First-principles data

## CuNiO2 (C2/m)
PBEsol results
remark: doubtful: it relaxed to a cell whose proportions differ from the given one's by over 8%
net magnetization: 0.24 μB per atom

## ordered MgMnSi$_{0.75}$Ge$_{0.25}$ (#107), +1.5% uniaxial strain along [110]
TM results
remark: not the ground state; doubtful: the cell isn't fully relaxed
net magnetization: 0.66 μB per atom

## Zr$_2$Fe (#63)
r²SCAN results
net magnetization: 0.27 μB per atom

## triclinic Ba2LaO6Ru (P-1), (100) biaxial strain, ε = -0.5%
vdW-DF-C09 results
remark: not the ground state
net magnetization: 0.30 μB per atom

## FeO (#131)
HSE06 results
remark: not the ground state; doubtful: it relaxed to a cell whose proportions differ from the given one's by over 8%
net magnetization: 2.00 μB per atom

## Mn$_2$FeAl (#123), on the lattice of Mn2FeGa
PBEsol+SOC results
net magnetization: 1.36 μB per atom

## Hf$_3$V$_2$In (#65)
HISS results
net magnetization: 0.83 μB per atom

## VCo5 (Cmmm)
r²SCAN results
remark: doubtful
net magnetization: 1.07 μB per atom

## Mn$_3$Pt (#221)
r²SCAN results
net magnetization: 2.67 μB per atom

## ZrCo$_2$As$_2$ (#139)
r²SCAN results
net magnetization: 0.29 μB per atom

## PbFCl-type GdOCl
HSE06 results
net magnetization: 2.33 μB per atom

## Mn$_2$FeZn (#216)
PBEsol results
remark: doubtful
net magnetization: 0.02 μB per atom

## CrCu$_3$ (#225)
vdW-DF-cx results
remark: not the ground state
net magnetization: 0.87 μB per atom

## CuAl2-type FeGe$_2$, +2.4% biaxial strain in the (110) plane, other dimensions held
OFR2 results
net magnetization: 0.49 μB per atom

## BaSrCaFeSe$_6$ (#216)
r2SCAN+rVV10 results
net magnetization: 0.36 μB per atom

## gamma′-Co$_4$N, -1.5% biaxial strain in the (111) plane
PBEsol results
net magnetization: 1.22 μB per atom

## MnFe3Ni2Ge2 (Fmmm)
r²SCAN results
net magnetization: 1.39 μB per atom

## ordered FrMnBr$_{0.5}$Cl$_{2.5}$ (#38), +2.4% uniaxial strain along [100], other dimensions held
r²SCAN results
remark: not the ground state
net magnetization: 1.00 μB per atom

## MoTeS$_4$ (#10)
HISS results
net magnetization: 0.33 μB per atom

## FeAl (#74), +2% biaxial strain in the (001) plane
MS-PBEl results
remark: doubtful: it relaxed to a cell whose proportions differ from the given one's by over 8%
net magnetization: 1.00 μB per atom

## MnPd2In (Fm-3m), at 2.5 GPa
r²SCAN results
net magnetization: 1.11 μB per atom

## Co$_3$Pt$_6$CuNi$_2$ (#12)
PBEsol results
net magnetization: 0.70 μB per atom

## Co4GaAl2Sn (Pmmm)
LDA (VWN) results
net magnetization: 0.18 μB per atom

## PdMn$_7$ (#225), -3% biaxial strain in the (001) plane
MVS results
remark: doubtful: the cells may be in different spin or electronic states, so their differences needn't come from the stated change
net magnetization: 1.53 μB per atom